First-principles data

## gallium vacancy near the heterointerface of pseudomorphic Al0.25Ga0.75N grown on GaN(0001), 4.2 Å into the Al0.25Ga0.75N from interface 1, the Ga face, (0001), of GaN against Al0.25Ga0.75N, at a site bonded to 4 N
r2SCAN results
remark: one site in one model; the defect moves or rebonds away from this site; not converged with the cell's size; the same calculation in HSE06 missed its lab check
defect transition level (+3/0) above EV of GaN: 0.05 eV

## an extra Rh atom in amorphous ZrO2, charge 0, mean over cells' lowest sites
DD-PBE0 on r2SCAN geometries results
remark: not checked against measurements; a learned potential made the glass
insertion energy relative to an isolated Rh atom: -2.44 eV

## silicon (100) surface in the 2×1 reconstruction with one fluorine atom at each end of every dimer, etch step (*Si)2SiF2 + Cl2(g) → (*Si)SiClF2 + *SiCl (Cl2 breaking the Si-Si back bond; once the site has reacted with 1 F2), 1.18 nm² cell
r2SCAN+rVV10 results
remark: the molecule's second half may instead land elsewhere or escape
change in outward dipole moment per cell from the initial surface to the adsorbed products: -0.05 e Å

## AlN(10-10), with one OH on each top Al and one H on each top N, W atom (in F6W; bonded to 6 F, and to O of the surface) of reacted WF6 (turned into F6OW (with O from the slab, on Al)), coverage 1.08 per nm²
r2SCAN on r2SCAN+rVV10 geometries results
remark: the surface is metastable, as it has a lower form; other products may be lower
Q_Bader of W (ground state): 3.24 e

## near-interface C_Si in SiO2/4H-SiC (polar faces), 2.3 Å into the amorphous SiO2 from interface 2, the C face, (000-1), of 4H-SiC against SiO2, at a site bonded to 4 O
TASK results
remark: one site in one model; shallow levels aren't counted; includes a wider rearrangement of the stack; involves a charge that breaks a bond of the interface's own
favored charge state with the Fermi energy at the 4H-SiC VBM: 1 e
stable defect charge in the n-type limit (EF = E_CBM) of 4H-SiC: -2 e

## Ruddlesden-Popper Sr5Ti4O13 supercell (2 f.u.) in which Ca replaces 2 of the Sr atoms, lowest arrangement found, stress-free, space group Cc, the ideal Ruddlesden-Popper cell's axes a ≤ b
LDA results
remark: the same calculation in PBEsol on the r2SCAN+rVV10 structure missed its lab check
optical dielectric constant ε_opt (E ∥ a): 5.85
electronic dielectric constant ε∞ along b: 5.85
optical permittivity ε∞ along c: 5.67

## rock-salt TaC [#225], nitrogen–vacancy complex (N_C–V_C), in the lowest form on its migration path
r2SCAN results
remark: a rival form or path lies close; not checked against measurements
trace of the relaxation volume tensor: -2.6 Å³

## H3PO4-induced splitting of SiF3-OSiH3 (SiO2 model cluster) at its Si–O bond under aqueous conditions, 2 further explicit waters, etchant at 1 mol/L, associative path
PBE0-D3(BJ)/SMD//B3LYP-D4 results
remark: this method missed its lab check; in ωB97M-V/SMD it lies below a neighboring minimum, so is no barrier from that side
G(TS1) − G(separated reactants) for Si–O formation at 25 °C: 27.2 kJ mol⁻¹
Gibbs energy ΔG of transition state 3 (hydrogen transfer step) with respect to infinitely separated reactants at 25 °C: 23.7 kJ mol⁻¹

## amorphous Ga-Zn-O with Ga:Zn = 2:1, O atom (bonded to 2 Ga and 1 Zn; 2.81 Å from the defect) at an O vacancy (charge 0; the missing O was bonded to 3 Ga; nearest metals Ga at 1.4 Å, Ga at 1.6 Å, Ga at 2.0 Å, Zn at 3.4 Å and Ga at 3.5 Å)
r2SCAN results
remark: not checked against measurements; a learned potential made the glass; with the core hole its sign may differ
initial-state ΔBE(O 1s) vs. the O mean in the defect-free film: 0.02 eV
O 1s binding energy shift in the initial-state approximation, relative to the same atom without the defect: 0.01 eV

## amorphous In-Ga-Zn-O (In:Ga:Zn = 1:1:2), O vacancy with one H 2.2 Å away (charge 0; as H on metal; the missing O was bonded to 2 Ga and 1 Zn; the metals nearest to the vacant site are Ga at 1.9 Å, Zn at 2.5 Å, Ga at 2.7 Å, Zn at 3.1 Å and Zn at 3.2 Å)
r2SCAN results
remark: not checked against measurements; a learned potential made the glass; this form is never the stable one in HSE06
standard deviation σ of the entire In, Ga and H hyperfine pattern in ESR: 83.1 mT
overall ESR hyperfine broadening from In, Ga and H nuclei (standard deviation σ, single dominant nucleus excluded): 5.8 mT
fractional spin participation ratio in a supercell of approximately 160 atoms: 0.030

## aqueous reaction of the HF2⁻ ion with GeF3-NH2 (a model cluster for the oxidised surface of germanium nitride) that breaks the Ge–N bond, 3 further explicit waters, etchant at 1 mol/L, associative path
LC-ωPBE-D3(BJ)/SMD//B3LYP-D4 results
remark: this method missed its lab check; the change with temperature is unreliable; another path, with a much lower barrier, may be taken instead
log10(k_Eyring/s⁻¹) per bond at 80 °C with 1 mol/L etchant: 2.4

## alpha-cristobalite SiO2 (101) surface carrying 4.9 × 10¹⁴ single silanols/cm², band of the antisymmetric Hf-O stretch of OH bonded to Hf (one mode per cell) at the reacting site before the step Hf-O-H* + Ti(OMe)4 → Hf-O-Ti(OMe)3* + MeOH (earlier: HfCl4 binds at O-H and loses Cl as HCl, then H2O replaces the grafted group's Cl with OH, releasing HCl (three times)), 1.6 nm² cell
PBEsol results
remark: not checked against measurements; less sure, as it couples to atoms that were held; rough, from few k-points
in-plane infrared intensity Ix + Iy per cell: 250 km/mol

## surface reaction SiH3CH3* → SiH2CH3* + H* over Si-terminated CoSi2(111) with a preadsorbed ethylcyclopentadienyl density of 3.4 per nm², 1.49 nm² cell
optB88-vdW//rev-vdW-DF2 results
remark: the same calculation in rev-vdW-DF2 missed its lab check on clean surfaces' barriers; the layer has a lower arrangement that the search missed; the barrier may be too high, as the path starts above the reactants' lowest state; the clean surface's cell may differ in width; it binds differently on the clean surface
transition-state destabilisation relative to the clean surface, both energies referenced to the gas (positive = less stable): 0.81 eV

## amorphous Ga-Zn-O with Ga:Zn = 1:2, Zn atom (bonded to 4 O; 3.67 Å from the defect) at an O vacancy with one H 3.8 Å away (charge -1; as H on metal; the missing O was bonded to 2 Ga and 1 Zn; the metals nearest to the vacant site are Zn at 1.7 Å, Ga at 1.8 Å, Zn at 2.1 Å, Zn at 2.4 Å and Zn at 2.8 Å)
r2SCAN results
remark: such values missed their lab check; a learned potential made the glass; metals trap two of the electrons, and in HSE06 such forms are almost never as stable as charge +1
⁶⁷Zn quadrupolar coupling constant C_Q: -21.2 MHz
EFG asymmetry parameter η: 0.52

## RhSi [Pnma], Ir on Si's site, rich limits set by the pure elements or spontaneous vacancies, ignoring other compounds
optB86b-vdW on r2SCAN geometries results
remark: not checked against measurements; may not be converged with the cell's size
Ir impurity formation energy in the Rh-rich limit, referenced to bulk Ir: 2.01 eV
Ir impurity formation energy in the Si-rich limit, referenced to bulk Ir: 3.58 eV

## the reaction Nb(CH3)3Cl2* + H* → Nb(CH3)2Cl2* + CH4* on Si-terminated NbSi2(10-12) precovered with 9.8 H per nm², 1.53 nm² cell
r2SCAN+rVV10//rev-vdW-DF2 results
remark: the same calculation in rev-vdW-DF2 missed its lab check on clean surfaces' barriers; the layer rearranges into a higher form than its reference, and a lower one may exist
Ea relative to separately adsorbed reactants: 0.47 eV
transition-state destabilisation relative to the clean surface, both energies referenced to the gas (positive = less stable): 0.64 eV

## beta-Ga2O3 [C2/m], Ti on Ga's site next to a vacancy of O, on the Ga site with 6 O neighbours at a mean 2.00 Å and the O site with 3 Ga neighbours at a mean 1.87 Å, net spin 1 μB at charge +2 and 0 μB at charge +1, in a metastable form at charge +2
HISS + one-dimensional multiphonon theory with HSE06 coupling results
remark: one charge is never the lowest (negative U); the pair isn't bound at some charges; the host also self-traps holes; the repulsion is overstated; such values missed their lab check badly, and real capture can be far faster
direct multiphonon hole capture cross-section at 300 K, charge state +1: 5.2e-22 cm²

## gaseous InMe3(OMe2), name: (dimethyl ether)trimethylindium
binary-encounter-Bethe (BEB) theory on G0W0 levels//ωB97X-D3(BJ) results
remark: not checked against measurements
total ionization cross section at an incident electron energy of 10 eV: 0.450 Å²
total ionization cross section at an incident electron energy of 12 eV: 1.23 Å²
total ionization cross section at an incident electron energy of 15 eV: 3.54 Å²
total ionization cross section at an incident electron energy of 20 eV: 8.41 Å²
total ionization cross section at an incident electron energy of 30 eV: 15.6 Å²
total ionization cross section at an incident electron energy of 50 eV: 21.6 Å²

## 4H-SiC [P63mc], P on Si's site next to Sc on Si's site, 4H polytype, charge +1, spin 1/2, on the quasi-cubic site of Si and the quasi-cubic site of Si, about C1 symmetry
HSE06 results
combined contribution of all carbon atoms to the net spin magnetisation: 0.87 electrons
combined contribution of all phosphorus atoms to the net spin magnetisation: 0.00 electrons
combined contribution of all scandium atoms to the net spin magnetisation: 0.10 electrons
combined contribution of all silicon atoms to the net spin magnetisation: 0.02 electrons

## bare Ir(111), N atom (in C9H17N2Zr; bonded to 2 C and Zr, and to Ir of the surface; one of 2 alike) of reacted ZrCp(NMe2)3 (split into C9H17N2Zr (on Ir) and C2H6N (on Ir)), coverage 0.98 per nm²
RPBE ΔSCF on r2SCAN+rVV10 geometries results
remark: not checked against measurements; other products may be lower
core-level N 1s binding-energy shift (relative to N bonded to 2 C and Zr in gaseous ZrCp(NMe2)3, a mean over 3 such atoms, after adding the adsorbate-free surface's work function): 1.28 eV

## InGaZnO4 [#10], aluminum–lithium complex (Al_Ga–Li_Zn), with its cations ordered, net spin 2 μB at charge +1 and 1 μB at charge 0
HISS results
remark: the pair isn't bound at some charges; the carrier changes its orbital on the way; from an extrapolated curve; such barriers missed their lab check, and real ones can be far lower
classical e⁻ capture barrier (CCD curve crossing, q_initial = +1): 0.58 eV
classical hole capture barrier at charge 0 from the configuration coordinate diagram: 0.05 eV

## an extra Mo atom in amorphous Sc2O3, charge +4, mean over cells
r2SCAN results
remark: a learned potential made the glass
Bader charge on the molybdenum (Mo) atom at the migration transition state: 2.17 e
N↑ − N↓ at the saddle point of migration: 2 μB
nearest-neighbour distance of Mo at the migration saddle point: 1.85 Å
glass strain energy at the top of the migration barrier: 11.46 eV

## the transition state for diffusion of F into the Si-terminated C49-TiSi2(021) surface, axes a < c < b, 1.2 F atoms/nm², between its most stable site up to 2.37 Å deep and that 2.37 to 4.73 Å deep
rev-vdW-DF2 results
remark: the real surface would probably be partly covered by its own adatoms
Δz of F from the topmost clean-surface atoms (positive outward): -3.58 Å
nearest F–Si separation: 1.70 Å
nearest F–Ti separation: 2.03 Å
Bader charge on F: -0.96 e

## Ge-Ge bond-breaking attack of OH⁻(aq) on the Ge(GeH3)(OH)2-GeH3 cluster model of germanium, no further explicit waters, etchant at 1 mol/L, associative path
ωB97M-V/C-PCM//B3LYP-D4 results
remark: this method missed its lab check; with so few waters the separated reactants lie too high, so the etchant seems too reactive
ΔG of the product complex vs. separated reactants (25 °C): -39.7 kJ mol⁻¹

## hydroxylated monoclinic HfO2(-111), with 2.3 terminal OH and 2.3 bridging OH per nm², reaction O-H* + GeCl4 → O-GeCl3* + HCl (first ligand exchange), 1.31 nm² cell
HSE06-D3(BJ)//r2SCAN+rVV10 results
remark: other bonds change too
computed electronic gap of the thin slab model with its surface states following the reaction and release of any volatile product: 4.68 eV
vacuum-aligned highest occupied eigenvalue of the slab in the final state without any gas-phase product: -7.54 eV
E_LUMO of the reacted slab vs. vacuum (any gas-phase product removed): -2.86 eV

## protonolysis reaction Ta(OH)2Cl3(g) + H2O(g) → Ta(OH)3Cl2(g) + HCl(g)
ωB97M-V//ωB97X-D3(BJ) results
remark: this method missed its lab check on activation energies
ΔH‡ (298 K, singlet path, vs. separated reactants): -2.2 kJ mol⁻¹

## the aqueous oxidation of the Si-C bond of Si(OH)2F-CH2SiH3 (a cluster model of SiC or SiCO) by H2O2 with F⁻, 3 further explicit waters, etchant at 1 mol/L, its parts already together, multistep oxidation
B3LYP-D4/C-PCM results
remark: this method missed its lab check
ΔG at 25 °C from the lower to the upper of the two points defining the ωB97M-V barrier: 123.3 kJ mol⁻¹

## single B atom on free-standing single-layer 1H-WS2 with a monovacancy in the upper S plane, where it lands from above
r2SCAN+rVV10 results
elevation above the sheet's mid-plane: 0.92 Å
Bader charge on B: -0.37 e
B magnetic moment integrated in the PAW sphere: 0.06 μB
d_min(guest B–sheet W): 2.08 Å
maximum atomic displacement Δr_max within the membrane: 0.16 Å
net spin moment: 1 μB

## amorphous In-Zn-O with In:Zn = 1:1, In atom (bonded to 5 O; 3.35 Å from the defect) at an O vacancy (charge +2; the missing O was bonded to 1 In and 2 Zn; nearest metals Zn at 2.1 Å, Zn at 2.1 Å, In at 2.5 Å, In at 3.4 Å and Zn at 3.5 Å)
r2SCAN results
remark: not checked against measurements; a learned potential made the glass; without the cell's charged background, about 0.2 eV higher per unit of positive charge; with the core hole its sign may differ
initial-state ΔBE(In 1s) vs. the In mean in the defect-free film: 0.11 eV
In 1s binding energy shift in the initial-state approximation, relative to the same atom without the defect: 0.08 eV

## reactant complex of the gas-phase ligand exchange Zr(N(CH3)2)4 + Al(CH3)3 → Zr(N(CH3)2)3(CH3) + Al(N(CH3)2)(CH3)2, singlet
PW6B95-D3(BJ)//ωB97X-D3(BJ) results
remark: not checked against measurements
enthalpy minus the summed enthalpies of the isolated reactants, all at 298 K: -137.1 kJ mol⁻¹

## amorphous In-Ga-Zn-O (In:Ga:Zn = 1:4:1), Ga atom (neighbours O at 1.84, 1.86 and 1.94 Å; H at 1.58 Å; nearest metal Ga at 3.09 Å; 1.58 Å from the defect) at an O vacancy holding one H (charge +1; as H on metal; the missing O was bonded to 2 Ga and 1 Zn; nearest metals Ga at 1.7 Å, Ga at 2.2 Å, Zn at 2.7 Å, Ga at 2.9 Å and Ga at 3.5 Å)
r2SCAN results
remark: not checked against measurements; a learned potential made the glass; without the cell's charged background, about 0.2 eV higher per unit of positive charge; with the core hole its sign may differ
initial-state ΔBE(Ga 1s) vs. the Ga mean in the defect-free film: 0.31 eV
Ga 1s binding energy shift in the initial-state approximation, relative to the same atom without the defect: 0.46 eV

## near-interface Si dangling bond (N3 backbonds) + NH2, Si3N4 on polar Al0.25Ga0.75N, 1.0 Å into the amorphous Si3N4 from interface 2, the N face, (000-1), of Al0.25Ga0.75N against Si3N4
HISS results
remark: one site in one model; the site was built around H, so may be tight; a lower structure may be missing; not checked against measurements
EB vs. free NH2 radical, positive if bound, constant charge 0: 4.42 eV
binding energy of NH2 (positive for bound) referenced to the free NH2 radical, EF at the valence-band maximum of Al0.25Ga0.75N: 0.84 eV
binding energy relative to an isolated NH2 radical (positive if bound), EF at the middle of the Al0.25Ga0.75N gap: 3.15 eV
binding energy (bound if positive) w.r.t. the free NH2 radical, n-type limit with EF at the CBM of Al0.25Ga0.75N: 3.84 eV